Formula  Space group  Case  Functional  Remark  Result
IrNi3Si8  R-3m  +2.4% biaxial strain in the (0001) plane, other dimensions held  rev-vdW-DF2  -  DOS within ~0.4 eV of EF 0.290 states/eV per atom
PdS₂  Pbca, #61  ε_[001] = -3%, uniaxial  DFT-LDA  -  DOS within ~0.4 eV of EF 0.272 states/eV per atom
CGe  Pm, #6  under uniaxial strain of +2% in the [100] direction, other dimensions fixed  DFT (PBE)  -  DOS within ~0.4 eV of EF 0.246 states/eV per atom; strain energy 2.960 meV/atom; stress along the uniaxial loading direction (positive for tension) 3.856 GPa
SSeTe₂Ti₂  P3m1, #156  -  DFT (PBE)  -  DOS within ~0.4 eV of EF 0.448 states/eV per atom
Nb₂O₈TaW  Pmmm, #47  with the lattice vectors of Nb₂WVO₈  DFT (PBE)  -  DOS within ~0.4 eV of EF 0.489 states/eV per atom
InLiTe₂  P4/mmm, #123  -  DFT (r2SCAN)  doubtful  DOS within ~0.4 eV of EF 0.403 states/eV per atom
Al₂C₄Ti₃W₃  P3m1, #156  -  DFT (PBE)  -  DOS within ~0.4 eV of EF 0.395 states/eV per atom
MoS₅Se₃Ta₃  Cm, #8  -  DFT (PBE)  doubtful  DOS within ~0.4 eV of EF 0.536 states/eV per atom
RuS₈Ta₄  P3̄m1, #164  -  PBE+D3(BJ)  -  DOS within ~0.4 eV of EF 0.492 states/eV per atom
Ge₂Pt  Pnnm, #58  -  RPBE  -  DOS within ~0.4 eV of EF 0.351 states/eV per atom
C₂SiTa₃  P6₃/mmc, #194  -1% (0001) biaxial strain  DFT (PBE)  -  DOS within ~0.4 eV of EF 0.434 states/eV per atom
Co6ZrSiGe5  P-6m2  -  DFT (PBE)  -  DOS within ~0.4 eV of EF 0.767 states/eV per atom
HfN₃Nb₂  P4/mmm, #123  under 4.5 GPa pressure  DFT (r2SCAN)  -  DOS within ~0.4 eV of EF 0.427 states/eV per atom
InLiP₃Ta  Ama2, #40  -  DFT (r2SCAN)  -  DOS within ~0.4 eV of EF 0.308 states/eV per atom
C₂N₅Nb₆W  P3m1, #156  +1.5% equibiaxial strain in (0001), other strain components zero  LAK  -  DOS within ~0.4 eV of EF 0.284 states/eV per atom
S₅TaV  Cmmm, #65  -  DFT (r2SCAN)  -  DOS within ~0.4 eV of EF 0.549 states/eV per atom
Al₂NV₃  P4₁32, #213  +3% equibiaxial strain in (001), other strain components zero  DFT (r2SCAN)  -  DOS within ~0.4 eV of EF 0.600 states/eV per atom; strain energy 30.42 meV/atom; avg. in-plane stress (+ = tension) 12.88 GPa
Mg4Ir10CoNiB4  P4/m  -3.6% biaxial strain in the (001) plane  DFT (PBE)  -  DOS within ~0.4 eV of EF 0.620 states/eV per atom; electron spin polarization in an energy window around EF -9.15 %; largest local magnetic moment (spin contribution) 1.523 μ_B
Nb₆Zn₇  R3̄m, #166  -4.5% (0001) biaxial strain  DFT (PBEsol)  -  DOS within ~0.4 eV of EF 0.618 states/eV per atom
InPtSn  P4/mmm, #123  -  WC  -  DOS within ~0.4 eV of EF 0.334 states/eV per atom
Be₁₂Ta  I4/mmm, #139  -  LAK  -  DOS within ~0.4 eV of EF 0.165 states/eV per atom
FeLi₃N₂  Ibam, #72  -  DFT (PBEsol)  -  DOS within ~0.4 eV of EF 0.374 states/eV per atom; electron spin polarization in an energy window around EF -31.27 %; largest local magnetic moment (spin contribution) 0.596 μ_B
Ru3Ni5Ge2Si2  P3m1  +1.6% biaxial strain in the (0001) plane  DFT (PBEsol)  -  DOS within ~0.4 eV of EF 0.640 states/eV per atom; strain energy 7.885 meV/atom; avg. in-plane stress (+ = tension) 6.602 GPa
NbO₈TiV₂  Cmm2, #35  -  DFT (PBE)  -  DOS within ~0.4 eV of EF 0.376 states/eV per atom; electron spin polarization in an energy window around EF 93.66 %; largest local magnetic moment (spin contribution) 1.407 μ_B
Bi₇Pt₄Sb  R3, #146  applied [11̄00]–[112̄0] shear of +5.4%  DFT-LDA  -  DOS within ~0.4 eV of EF 0.397 states/eV per atom
MoSTe  P3m1, #156  +2.4% equibiaxial strain in (0001), other strain components zero  PBE+D3(BJ)  -  DOS within ~0.4 eV of EF 0.114 states/eV per atom; strain energy 14.53 meV/atom; avg. in-plane stress (+ = tension) 4.714 GPa
Cr₃NNa  P4̄m2, #115  -  DFT (PBEsol)  -  DOS within ~0.4 eV of EF 0.813 states/eV per atom; largest local magnetic moment (spin contribution) 2.634 μ_B
S₅Se₃Ti₄  P3m1, #156  ordered, space group P3m1, 10% unlike pairs  DFT (r2SCAN)  -  DOS within ~0.4 eV of EF 0.265 states/eV per atom
CN₅V₅Zr  P3m1, #156  -  DFT-LDA  -  DOS within ~0.4 eV of EF 0.470 states/eV per atom
CuPb₄S₄Se₄  R3m, #160  +2.4% (0001) biaxial strain  PBE+D3  -  DOS within ~0.4 eV of EF 0.506 states/eV per atom
B₄CoFe₃  C222, #21  -  DFT (PBE)  -  DOS within ~0.4 eV of EF 0.690 states/eV per atom; electron spin polarization in an energy window around EF -56.43 %; largest local magnetic moment (spin contribution) 1.459 μ_B
Ag₂Ni₃O₈Sb  R3̄m, #166  under 12 GPa pressure  DFT-LDA  -  DOS within ~0.4 eV of EF 0.434 states/eV per atom; electron spin polarization in an energy window around EF 66.01 %; largest local magnetic moment (spin contribution) 0.722 μ_B